{"formula": "Sr3CaO4", "sg": "Pm-3m", "case": "electrons", "xc": "HSE06 + spin-orbit coupling", "Seebeck coefficient S at T = 600 K and doping concentration 1e+18 cm⁻³ [uV/K]": -610, "Seebeck coefficient S at T = 600 K and doping concentration 1e+19 cm⁻³ [uV/K]": -412, "Seebeck coefficient S at T = 600 K and doping concentration 1e+20 cm⁻³ [uV/K]": -220, "Seebeck coefficient S at T = 600 K and doping concentration 1e+21 cm⁻³ [uV/K]": -71}
{"formula": "rock-salt PrN", "sg": "Fm-3m", "case": "conduction electrons", "xc": "r²SCAN + spin-orbit coupling", "remark": "The undoped crystal's own electrons and holes change the coefficient by 10 μV/K or more up to 10¹⁹ per cm³ at 300 K, up to 10¹⁹ at 600 K and up to 10²⁰ at 900 K, and the second set's often at heavier doping and lower temperature too. Those values hang on the gap, and on giving electrons and holes the same relaxation time. r2SCAN usually makes a gap too narrow. In the DFT code and without spin-orbit coupling, HSE06 gives these bands a gap of 0.54 eV", "Seebeck coefficient S at T = 600 K and doping concentration 1e+18 cm⁻³ [uV/K]": -47, "Seebeck coefficient S at T = 600 K and doping concentration 1e+19 cm⁻³ [uV/K]": -77, "Seebeck coefficient S at T = 600 K and doping concentration 1e+20 cm⁻³ [uV/K]": -107}
{"formula": "In4SeS3", "sg": "Pmn21", "case": "holes", "xc": "HSE06 + spin-orbit coupling", "Seebeck coefficient S at T = 600 K and doping concentration 1e+18 cm⁻³ [uV/K]": 708, "Seebeck coefficient S at T = 600 K and doping concentration 1e+19 cm⁻³ [uV/K]": 509, "Seebeck coefficient S at T = 600 K and doping concentration 1e+20 cm⁻³ [uV/K]": 313, "Seebeck coefficient S at T = 600 K and doping concentration 1e+21 cm⁻³ [uV/K]": 126}
{"formula": "SmCuPb", "sg": "P63mc", "case": "conduction electrons", "xc": "HSE06", "Seebeck coefficient S at T = 600 K and doping concentration 1e+18 cm⁻³ [uV/K]": -22, "Seebeck coefficient S at T = 600 K and doping concentration 1e+19 cm⁻³ [uV/K]": -22, "Seebeck coefficient S at T = 600 K and doping concentration 1e+20 cm⁻³ [uV/K]": -24, "Seebeck coefficient S at T = 600 K and doping concentration 1e+21 cm⁻³ [uV/K]": -27}